{"formula": "reaction Ta((CH3)3CN)(N(CH3)2)2(NH2)* → Ta((CH3)3CN)(N(CH3)2)(NH2)* + N(CH3)2* on N-terminated ε-TaN(10-11)", "xc": "harmonic transition-state theory on rev-vdW-DF2", "remark": "this method missed its lab check on barriers", "lg(k_fwd/s⁻¹) at 200 °C": 10.0, "lg(k_fwd/s⁻¹) at 300 °C": 10.7, "lg(k_fwd/s⁻¹) at 400 °C": 11.2, "300 °C reverse rate constant per site at unit coverages, log10(k/s⁻¹)": 0.5}
{"formula": "aqueous conversion of [Hg(NH2OH)(OH)(H2O)]⁺ (T-shaped, singlet, ligand bound by 1 amine N, protonated at O on N) to [Hg(NH2OH)(OH)]⁺ (linear, singlet, ligand bound by 1 amine N, protonated at O on N)", "case": "balanced by liquid water; ligand, in any protonation state: hydroxylamine", "xc": "ωB97M-V/SMD//B3LYP-D4 with 12 explicit outer waters and a learned potential's vibrations", "remark": "not checked against measurements; unsure by about 10 kJ/mol", "ΔG°(25 °C) [kJ mol⁻¹]": 23.0}
{"formula": "indium zinc oxide (amorphous, 1 In per 5 Zn)", "case": "O atom (bonded to 4 Zn; 3.11 Å from the defect) at interstitial H (charge -1; as a hydroxyl; nearest metals Zn at 2.5 Å, Zn at 2.5 Å, Zn at 2.6 Å, Zn at 2.7 Å and In at 2.9 Å)", "xc": "r2SCAN meta-GGA", "remark": "not checked against measurements; a learned potential made the glass; it may ionize in a larger cell; metals trap two of the electrons, and in HSE06 such forms are almost never as stable as charge +1; includes a lasting rearrangement of the glass; without the cell's charged background, about 0.2 eV higher per unit of positive charge; with the core hole its sign may differ", "initial-state oxygen 1s core-electron binding energy minus its mean value in the film without defects [eV]": 0.18, "O 1s BE shift (initial state only, same atom, defective minus pristine) [eV]": 0.08}
{"formula": "Al(C2H5)2F* → Al(C2H5)F* + C2H5* on Al-terminated NiAl(100)", "xc": "harmonic transition-state theory on RPBE//rev-vdW-DF2", "remark": "no saddle, as the path falls straight to the products", "lg(k_fwd/s⁻¹) at 200 °C": 13.0, "lg(k_fwd/s⁻¹) at 300 °C": 13.0, "lg(k_fwd/s⁻¹) at 400 °C": 13.0, "300 °C reverse rate constant per site at unit coverages, log10(k/s⁻¹)": 5.6, "log10 of the probability of reaction per surface impingement from the gas at 300 °C": 0.0}
{"formula": "gas-phase dissociative electron attachment e⁻ + MgCpCl → MgCp + Cl⁻", "xc": "B2GP-PLYP-D3(BJ)//ωB97X-D3(BJ)", "remark": "not checked against measurements", "thermodynamic threshold (T = 0 K) [eV]": 1.33}
{"formula": "monoclinic HfO2", "case": "H–Sc complex (H_i–Sc_Hf), charge +1, spin 1/2, about C1 symmetry, nucleus: Sc with 7 O at 2.10 to 2.27 Å and 1 H at 2.27 Å, part of the defect, 2.27 Å from the atom with the most spin", "xc": "DD-PBE0 on HSE06 geometries", "remark": "not checked against measurements", "C_Q(⁴⁵Sc) [MHz]": 10.5}
{"formula": "substitutional defect La_Mo in an unsupported 2H-MoSe2 sheet one monolayer thick", "xc": "HSE06 hybrid DFT", "remark": "not checked against measurements", "formation energy when neutral (from double-hcp La and bcc Mo) [eV]": 1.55}
{"formula": "the reaction SiH3N(CH3)2* → SiH2N(CH3)2* + H* on Si-terminated CoSi2(111) precovered with 2.7 Me-amd per nm²", "case": "1.49 nm² cell, Me-amd: N,N'-dimethylacetamidinate", "xc": "harmonic transition-state theory on RPBE//rev-vdW-DF2", "remark": "the layer has a lower arrangement that the search missed; may be too fast, as any rise to the separated fragments isn't counted", "log10 of the reactive sticking coefficient at 300 °C, neglecting site blocking by the layer": -20.5}
{"formula": "gaseous GaMe2(OSiH3)", "case": "name: dimethyl(siloxo)gallium", "xc": "binary-encounter-Bethe (BEB) theory on Hartree-Fock orbitals with an ωB97M-V threshold", "remark": "this method missed its lab check", "σ_max (total electron-impact ionization) [Å²]": 13.9}
{"formula": "C", "sg": "Fd-3m", "case": "S–Be complex (S_C–Be_C), charge -1, spin 1/2, about Cs symmetry, nucleus: S with 3 C at 1.70 to 1.78 Å and 1 Be at 1.76 Å, part of the defect and with the most spin", "xc": "HSE06 hybrid DFT", "remark": "the isotropic part lacks core polarization", "isotropic ³³S hyperfine constant [MHz]": 20.0, "uniaxial hyperfine constant (A∥ − a)/2 of sulfur-33 [MHz]": 26.0}
{"formula": "SiC", "sg": "P63mc", "case": "W_Si at the Si core of the basal-plane 90° Shockley partial dislocation, 4H polytype, Burgers vector 1/3⟨1-100⟩, line along ⟨11-20⟩, glide plane (0001), core structure: glide set, with the single-period reconstruction, one defect per 12.3 Å of line", "xc": "HSE06 on r2SCAN geometries", "remark": "not checked against measurements", "lowest-formation-energy charge state in the dislocation core, E_F at midgap [e]": 0.00, "thermodynamically stable defect charge state in bulk, midgap Fermi level [e]": 1, "core-site defect level (+1/0) above bulk E_v [eV]": 1.57, "core-site defect level (0/-1) above bulk E_v [eV]": 2.10, "ε(+2/+1) − E_VBM in the bulk [eV]": 1.03, "ε(+1/0) − E_VBM in the bulk [eV]": 1.69}
{"formula": "reaction Ni(tmeda)Cl2* → Ni(CH3N(CH2)CH2CH2N(CH3)CH3)Cl2* + H* on Ni/Si-terminated NiSi(111) precovered with 2.6 H per nm²", "case": "1.54 nm² cell, tmeda: tetramethylethylenediamine", "xc": "harmonic transition-state theory on rev-vdW-DF2", "remark": "this method missed its lab check on clean surfaces' barriers; an adsorbed state may be short-lived; only an estimate, as no saddle converged; may be too fast, as any rise to the separated fragments isn't counted", "lg(k_fwd/s⁻¹) at 200 °C": -9.2, "lg(k_fwd/s⁻¹) at 300 °C": -5.2, "lg(k_fwd/s⁻¹) at 400 °C": -2.4}